* In2Ge2O7 (space group Fd-3m), ε_biax = -0.75% in the (111) plane: r2SCAN meta-GGA calculated band gap Eg 2.10 eV [observed: unstrained In2Ge2O7 (C2/m): band gap 4.43 eV]